DFT results

Hf3O4F4 (space group Cmmm) / a learned potential, on a structure that the potential relaxed and DFT didn't / equilibrium volume V_0 from ML force field relaxation only (no DFT relaxation): 13.46 Å3/atom / E_f (MLIP energy and geometry, not DFT-relaxed): -3.939 eV atom⁻¹ / MLIP energy above competing phases (MLIP-relaxed structure, no DFT relaxation): 31 meV/atom
AlTh2SiN5 (space group Ima2) / r²SCAN / static dielectric constant: 55.1
Ag2TeBr6 (space group R-3) / r²SCAN+D4 / net magnetization: 0.00 μB per atom
Al8CuPt3 (space group I4/mmm), wavelength: 532, thickness: 10 / r²SCAN / CIELAB yellow-blue coordinate b*: 27 / CIELAB chroma: 28 / α_sol (flat surface): 18 % / T_vis (daylight, 10 nm thick film): 55 % / energy width of the hyperbolic regime: 0.00 eV / polarization contrast in reflectance at 532 nm: 0 points
V2LiNaO6 (space group C2/c) / r²SCAN / formation energy: -2.52 eV atom⁻¹
Nb12AlSiSb2 (space group Fm-3), (211) surface / PBEsol / electron work function: 3.89 eV
Tl4K (space group I4/mmm) / r²SCAN, for the best-conducting or the mean polarisation (remark: above a zero of ε1 at 2.32 eV that is too damped to count) / energy ħω_pl of the lowest plasma resonance (highest-conductivity or mean polarisation): 9.67 eV
AcBO3 (space group Pnma) / r²SCAN / formation energy: -3.37 eV atom⁻¹